{"formula": "CdZn2Te3", "sg": "P3m1, no. 156", "case": "neutral interstitial fluorine atom (F_i), 24-atom cell", "xc": "r2SCAN", "remark": "doubtful", "net spin magnetic moment per cell [μ_B]": 0.421, "highest spin moment of any atom [μ_B]": 0.057}
{"formula": "SrTe2 (001)", "sg": "Pa-3, no. 205", "case": "4.0 Å film", "xc": "HSE06@PBE", "IP [eV]": 5.04}
{"formula": "GaAlAs2", "sg": "P3m1", "case": "(11-20) surface, 8.0 Å film", "xc": "LDA", "remark": "doubtful: it includes the strain energy of another functional's geometry", "specific surface energy [J/m2]": 0.80}
{"formula": "CdPtF6", "sg": "R-3, no. 148", "case": "neutral platinum vacancy (VPt), 32-atom cell, from the pure elements", "xc": "LDA", "remark": "doubtful: it includes the strain energy of another functional's geometry", "defect formation enthalpy ΔHf [eV]": 10.09}
{"formula": "HfTe5", "sg": "Cmcm, no. 63", "case": "two-dimensional (2D) nanosheet, 1 layer", "xc": "LDA", "remark": "doubtful", "cleavage energy [J/m2]": 0.21}
{"formula": "TaSiC2", "sg": "R3m, no. 160", "case": "boron substitutional on silicon (BSi), 1 in 7", "xc": "WC", "N(E) within ~0.4 eV of EF [states/eV per atom]": 0.338}
{"formula": "CeNi2SiGe", "sg": "I4mm, no. 107", "xc": "PET-OMat-S (machine-learned potential)", "single-crystal elastic constant C44 [GPa]": 51.38, "Poisson's ratio νH in the Hill approximation": 0.315, "longitudinal sound speed in the polycrystalline material [km/s]": 5.045, "aggregate shear-wave velocity VS [km/s]": 2.620, "θD^el [K]": 345.9}
{"formula": "CoNiB2 (100)", "sg": "C2/m, no. 12", "case": "10.8 Å film", "xc": "PBEsol", "N(E) within ~0.2 eV of EF [states/eV per atom]": 0.555}